## PbSiO<sub>4</sub> (space group I-4)
DFT-PBEsol results
electron effective mass: 0.78 electron masses

## InGaPAs (space group Pm), -1.2% biaxial strain in the (100) plane
optB88-vdW results
energy relative to the unstrained cell: 2.150 meV/atom
mean in-plane stress, positive in tension: -1.144 GPa

## MnCoPt (space group P3m1)
DFT-PBE results
density of states within about 0.2 eV of the Fermi level: 1.215 states/eV per atom
mean Fermi velocity: 2.716 10⁵ m/s
spin polarisation near the Fermi level: -23.57 %
largest spin moment on one atom: 3.313 μB

## Ag<sub>3</sub>AsO<sub>3</sub> (space group R3c), -1% biaxial strain in the (0001) plane
DFT-PBEsol results
electron effective mass: 1.10 electron masses

## Rh<sub>3</sub>Se<sub>8</sub> (space group R-3)
MACE-MPA-0 (machine-learned potential) results
formation energy: -0.40 eV per atom

## modified-fluorite RuO<sub>2</sub>
DFT (LDA) results
density of states within about 0.4 eV of the Fermi level: 0.470 states/eV per atom
shear modulus (Hill average): 172.0 GPa
Young's modulus (Hill average): 442.2 GPa
elastic constant C11: 544.1 GPa
elastic constant C12: 242.9 GPa
elastic constant C44: 188.0 GPa
measured: C44 144 GPa (cubic Pa-3, Brillouin scattering)

## WMo<sub>3</sub>Se<sub>2</sub>Te<sub>6</sub> (space group P3m1), -2.4% biaxial strain in the (0001) plane
r2SCAN+rVV10 results
hole mass (harmonic mean over directions): 0.776 m_e
energy relative to the unstrained cell: 15.66 meV/atom
mean in-plane stress, positive in tension: -4.466 GPa

## Mn<sub>2</sub>SSe (space group P-6m2), -1% uniaxial strain along [1-100]
DFT-PBE results
magnetic moment: 0.00 μB per atom

## Co2Ag3Cu (space group P2/m)
MACE-MPA-0 (machine-learned potential) results
volume: 15.0 Å³ per atom

## Y<sub>2</sub>O<sub>3</sub> (space group P6/mmm), started as P-62m
DFT-PBE results
remark: doubtful: it includes the strain energy of another functional's geometry
energy relative to the P-3m1 structure: 142.1 meV/atom

## SiSI<sub>2</sub> (space group C2/m), +3% uniaxial strain along [010], other dimensions held
DFT-PBE results
density of states within about 0.2 eV of the Fermi level: 0.502 states/eV per atom

## MnFePtNi (space group Pmmm), +2.4% biaxial strain in the (010) plane
SevenNet-l3i5 (machine-learned potential) results
volume: 12.8 Å³ per atom

## Sn<sub>3</sub>GeSe<sub>4</sub> (space group Pm), -1% biaxial strain in the (001) plane
rev-vdW-DF2 results
remark: doubtful
electron effective mass: 0.20 electron masses

## SnCuO<sub>2</sub> (space group P4mm)
DFT (LDA) results
formation energy: -0.92 eV per atom

## RbAu (space group Pm-3m)
DFT-r2SCAN results
calculated band gap: 0.55 eV

## WC-type MoC, at 9 GPa
DFT-PBE results
change in volume: -2.437 %